Q: What does HSE06 give for a (0001) slab of Ti$_4$In$_3$ (about 12 Å thick ({0001} on the underlying hexagonal axes), with Mg for the outermost In)?
A: The net spin moment is 0.71 μB/atom.